At the r2SCAN+rVV10 level, O_N in ordered Sc1.5Al0.5N (#194) (substituted fraction x = 1/16) (remark: doubtful: it includes the strain energy of another functional's geometry) shows a substitution energy of -2.39 eV.
At the r2SCAN+SOC level, Ir_Al in Cr3Si-type Nb3Al (substituted fraction x = 1/8) shows a substitution energy of -1.40 eV.